First-principles data

r²SCAN predicts that RbPtWO6 (Imma, No. 74) has a 4p-projected electron count per Rb site in the occupied bands of 6.0, a centroid of the occupied Rb 4p PDOS (E_F = 0) of -9.38 eV, a 5d-projected electron count per Pt site in the occupied bands of 7.3, a centroid of the occupied Pt 5d PDOS (E_F = 0) of -4.44 eV, a 5d-projected electron count per W site in the occupied bands of 3.1 and a centroid of the occupied W 5d PDOS (E_F = 0) of -4.82 eV.

r2SCAN+rVV10 gives C4H6Cl4N2Te (P-1, No. 2) a 5s-projected electron count per Te site in the occupied bands of 1.9, an occupied Te 5s band center relative to the valence band maximum of -10.21 eV, a 5p-projected electron count per Te site in the occupied bands of 2.1, an occupied Te 5p band center relative to the valence band maximum of -4.45 eV, a 3p-projected electron count per Cl site in the occupied bands of 5.4 and an occupied Cl 3p band center relative to the valence band maximum of -1.51 eV.

r²SCAN predicts that BaSrCl2F2 (P4mm, No. 99) has a 5p-projected electron count per Ba site in the occupied bands of 6.0, an occupied Ba 5p band center relative to the valence band maximum of -9.67 eV, a 3p-projected electron count per Cl site in the occupied bands of 5.8, an occupied Cl 3p band center relative to the valence band maximum of -0.75 eV, a 2p-projected electron count per F site in the occupied bands of 5.8 and an occupied F 2p band center relative to the valence band maximum of -2.34 eV.

r2SCAN+rVV10 predicts that Rb2K3AgBr6 (C2/m, No. 12) has a 4p-projected electron count per Rb site in the occupied bands of 6.0, an occupied Rb 4p band center relative to the valence band maximum of -9.52 eV, a 3p-projected electron count per K site in the occupied bands of 6.0, an occupied K 3p band center relative to the valence band maximum of -12.39 eV, a 4d-projected electron count per Ag site in the occupied bands of 10 and an occupied Ag 4d band center relative to the valence band maximum of -1.62 eV.

r²SCAN gives ScZr6In (P-6m2) a 3d-projected electron count per Sc site in the occupied bands of 1.7, a centroid of the occupied Sc 3d PDOS (E_F = 0) of -1.25 eV, a 4d-projected electron count per Zr site in the occupied bands of 3.1, a centroid of the occupied Zr 4d PDOS (E_F = 0) of -1.24 eV, a 5s-projected electron count per In site in the occupied bands of 1.1 and a centroid of the occupied In 5s PDOS (E_F = 0) of -6.06 eV.

r²SCAN predicts that NiCu3 (Cmmm, No. 65) has a 3d-projected electron count per Ni site in the occupied bands of 9.0, a centroid of the occupied Ni 3d PDOS (E_F = 0) of -1.42 eV, a 3d-projected electron count per Cu site in the occupied bands of 9.8 and a centroid of the occupied Cu 3d PDOS (E_F = 0) of -2.98 eV.

r²SCAN predicts that CaY2Rh9 (R-3m) has a 4d-projected electron count per Y site in the occupied bands of 2.0, a centroid of the occupied Y 4d PDOS (E_F = 0) of -2.32 eV, a 4d-projected electron count per Rh site in the occupied bands of 8.3 and a centroid of the occupied Rh 4d PDOS (E_F = 0) of -2.54 eV.

r²SCAN predicts that Ta5B6 (Cmmm, No. 65) has a 5d-projected electron count per Ta site in the occupied bands of 3.9, a centroid of the occupied Ta 5d PDOS (E_F = 0) of -3.91 eV, a 2p-projected electron count per B site in the occupied bands of 2.5 and a centroid of the occupied B 2p PDOS (E_F = 0) of -5.57 eV.

r²SCAN predicts that Ti2Mn2Rh2GaAl (P-4m2, No. 115) has a 3d-projected electron count per Ti site in the occupied bands of 2.9, an occupied Ti 3d band center relative to the valence band maximum of -2.25 eV, a 3d-projected electron count per Mn site in the occupied bands of 5.6, an occupied Mn 3d band center relative to the valence band maximum of -2.98 eV, a 4d-projected electron count per Rh site in the occupied bands of 8.3 and an occupied Rh 4d band center relative to the valence band maximum of -3.30 eV.

r²SCAN predicts that La6C2NCl3 (C2/m, No. 12) has a 5d-projected electron count per La site in the occupied bands of 1.9, a centroid of the occupied La 5d PDOS (E_F = 0) of -2.27 eV, a 4f-projected electron count per La site in the occupied bands of 0.2, a centroid of the occupied La 4f PDOS (E_F = 0) of -2.30 eV, a 2p-projected electron count per C site in the occupied bands of 3.0 and a centroid of the occupied C 2p PDOS (E_F = 0) of -1.77 eV.

r²SCAN gives SrCu2Zn9 (I41/amd, No. 141) a 3d-projected electron count per Cu site in the occupied bands of 9.8, a centroid of the occupied Cu 3d PDOS (E_F = 0) of -3.27 eV, a 3d-projected electron count per Zn site in the occupied bands of 10 and a centroid of the occupied Zn 3d PDOS (E_F = 0) of -7.48 eV.

r²SCAN predicts that Sc4TeS2 (Cmcm) has a 3p-projected electron count per S site in the occupied bands of 4.7 and a centroid of the occupied S 3p PDOS (E_F = 0) of -5.67 eV.

r²SCAN predicts that RbV2AsO8 (P-3, No. 147) has a 4p-projected electron count per Rb site in the occupied bands of 6.0, an occupied Rb 4p band center relative to the valence band maximum of -7.82 eV, a 3d-projected electron count per V site in the occupied bands of 2.9, an occupied V 3d band center relative to the valence band maximum of -2.86 eV, a 4s-projected electron count per As site in the occupied bands of 0.6 and an occupied As 4s band center relative to the valence band maximum of -9.21 eV.

r²SCAN predicts that Ni6In2C (P4/mmm, No. 123) has a 2p-projected electron count per C site in the occupied bands of 3.5 and a centroid of the occupied C 2p PDOS (E_F = 0) of -5.95 eV.

r²SCAN predicts that MgPd3Sb (P2/m, No. 10) has a 4d-projected electron count per Pd site in the occupied bands of 9.5, a centroid of the occupied Pd 4d PDOS (E_F = 0) of -3.04 eV, a 5s-projected electron count per Sb site in the occupied bands of 1.6, a centroid of the occupied Sb 5s PDOS (E_F = 0) of -9.97 eV, a 5p-projected electron count per Sb site in the occupied bands of 3.5 and a centroid of the occupied Sb 5p PDOS (E_F = 0) of -3.80 eV.

r²SCAN gives Ti4GaSi (P4/mcc, No. 124) a 3p-projected electron count per Si site in the occupied bands of 3.2 and a centroid of the occupied Si 3p PDOS (E_F = 0) of -3.25 eV.

r²SCAN gives Ra2CaOsO6 (Fm-3m) a 5d-projected electron count per Os site in the occupied bands of 5.0, a centroid of the occupied Os 5d PDOS (E_F = 0) of -5.29 eV, a 2p-projected electron count per O site in the occupied bands of 5.1 and a centroid of the occupied O 2p PDOS (E_F = 0) of -3.42 eV.

r2SCAN+rVV10 predicts that Ti5Te6Se2 (C2/m, No. 12) has a 3d-projected electron count per Ti site in the occupied bands of 2.8, a centroid of the occupied Ti 3d PDOS (E_F = 0) of -2.28 eV, a 5s-projected electron count per Te site in the occupied bands of 1.8, a centroid of the occupied Te 5s PDOS (E_F = 0) of -11.54 eV, a 5p-projected electron count per Te site in the occupied bands of 4.4 and a centroid of the occupied Te 5p PDOS (E_F = 0) of -3.18 eV.

r²SCAN gives Ba2Pd6InSn (C2/m, No. 12) a 5p-projected electron count per Ba site in the occupied bands of 6.0, a centroid of the occupied Ba 5p PDOS (E_F = 0) of -13.69 eV, a 4d-projected electron count per Pd site in the occupied bands of 9.5, a centroid of the occupied Pd 4d PDOS (E_F = 0) of -2.74 eV, a 5s-projected electron count per In site in the occupied bands of 1.3 and a centroid of the occupied In 5s PDOS (E_F = 0) of -6.00 eV.

r²SCAN gives La6RhIr2 (C2/c, No. 15) a 5d-projected electron count per La site in the occupied bands of 2.0, a centroid of the occupied La 5d PDOS (E_F = 0) of -2.02 eV, a 4f-projected electron count per La site in the occupied bands of 0.2, a centroid of the occupied La 4f PDOS (E_F = 0) of -2.21 eV, a 4d-projected electron count per Rh site in the occupied bands of 8.4 and a centroid of the occupied Rh 4d PDOS (E_F = 0) of -2.63 eV.

r²SCAN gives Ag4ZnF7 (C2/m, No. 12) a 4d-projected electron count per Ag site in the occupied bands of 9.7, a centroid of the occupied Ag 4d PDOS (E_F = 0) of -1.73 eV, a 3d-projected electron count per Zn site in the occupied bands of 9.9, a centroid of the occupied Zn 3d PDOS (E_F = 0) of -3.91 eV, a 2p-projected electron count per F site in the occupied bands of 5.7 and a centroid of the occupied F 2p PDOS (E_F = 0) of -3.74 eV.

r²SCAN predicts that ScTiAl6 (P4/mmm, No. 123) has a 3d-projected electron count per Sc site in the occupied bands of 2.3, a centroid of the occupied Sc 3d PDOS (E_F = 0) of -2.29 eV, a 3d-projected electron count per Ti site in the occupied bands of 3.2, a centroid of the occupied Ti 3d PDOS (E_F = 0) of -2.11 eV, a 3p-projected electron count per Al site in the occupied bands of 2.2 and a centroid of the occupied Al 3p PDOS (E_F = 0) of -4.02 eV.

r2SCAN+rVV10 gives selenium disulfide (SeS2) (P1, No. 1) a 4p-projected electron count per Se site in the occupied bands of 4.0, an occupied Se 4p band center relative to the valence band maximum of -3.12 eV, a 3p-projected electron count per S site in the occupied bands of 4.1 and an occupied S 3p band center relative to the valence band maximum of -3.90 eV.

r²SCAN predicts that LaCuAsF (P4/nmm, No. 129) has a 5d-projected electron count per La site in the occupied bands of 1.6, a centroid of the occupied La 5d PDOS (E_F = 0) of -4.35 eV, a 4f-projected electron count per La site in the occupied bands of 0.2, a centroid of the occupied La 4f PDOS (E_F = 0) of -3.14 eV, a 3d-projected electron count per Cu site in the occupied bands of 9.7 and a centroid of the occupied Cu 3d PDOS (E_F = 0) of -3.29 eV.

r²SCAN gives Ca3Au4Ge2 (C2/m, No. 12) a 5d-projected electron count per Au site in the occupied bands of 9.7, a centroid of the occupied Au 5d PDOS (E_F = 0) of -4.80 eV, a 4s-projected electron count per Ge site in the occupied bands of 1.7, a centroid of the occupied Ge 4s PDOS (E_F = 0) of -8.51 eV, a 4p-projected electron count per Ge site in the occupied bands of 3.5 and a centroid of the occupied Ge 4p PDOS (E_F = 0) of -2.86 eV.

r²SCAN predicts that Zr2Cu5Zn5 (Pmmm, No. 47) has a 4d-projected electron count per Zr site in the occupied bands of 3.5, a centroid of the occupied Zr 4d PDOS (E_F = 0) of -1.97 eV, a 3d-projected electron count per Cu site in the occupied bands of 9.7, a centroid of the occupied Cu 3d PDOS (E_F = 0) of -3.46 eV, a 3d-projected electron count per Zn site in the occupied bands of 10 and a centroid of the occupied Zn 3d PDOS (E_F = 0) of -7.57 eV.

r²SCAN predicts that Ti3Ta2Al2 (R-3m, No. 166) has a 3d-projected electron count per Ti site in the occupied bands of 2.9, a centroid of the occupied Ti 3d PDOS (E_F = 0) of -1.41 eV, a 5d-projected electron count per Ta site in the occupied bands of 4.1, a centroid of the occupied Ta 5d PDOS (E_F = 0) of -1.67 eV, a 3p-projected electron count per Al site in the occupied bands of 2.5 and a centroid of the occupied Al 3p PDOS (E_F = 0) of -2.47 eV.

r²SCAN predicts that Ca2HfPt7As3 (I-4m2, No. 119) has a 4p-projected electron count per As site in the occupied bands of 3.9 and a centroid of the occupied As 4p PDOS (E_F = 0) of -4.56 eV.

r2SCAN+rVV10 predicts that CsTlNpSe3 (P21/m, No. 11) has a 5p-projected electron count per Cs site in the occupied bands of 5.9, an occupied Cs 5p band center relative to the valence band maximum of -8.42 eV, a 6s-projected electron count per Tl site in the occupied bands of 1.8, an occupied Tl 6s band center relative to the valence band maximum of -4.07 eV, a 6p-projected electron count per Tl site in the occupied bands of 1.1 and a 6d-projected electron count per Np site in the occupied bands of 2.3.

r²SCAN gives Ho2SiO4Se (Pbcm) a 4p-projected electron count per Se site in the occupied bands of 4.8 and an occupied Se 4p band center relative to the valence band maximum of -1.85 eV.

r²SCAN gives La2Cu2Al (Immm, No. 71) a 3p-projected electron count per Al site in the occupied bands of 2.5 and a centroid of the occupied Al 3p PDOS (E_F = 0) of -1.98 eV.

r²SCAN gives CaPtAuAl2 (P4/nmm) a 5d-projected electron count per Pt site in the occupied bands of 9.2, a centroid of the occupied Pt 5d PDOS (E_F = 0) of -3.90 eV, a 5d-projected electron count per Au site in the occupied bands of 9.7, a centroid of the occupied Au 5d PDOS (E_F = 0) of -5.42 eV, a 3p-projected electron count per Al site in the occupied bands of 2.4 and a centroid of the occupied Al 3p PDOS (E_F = 0) of -3.36 eV.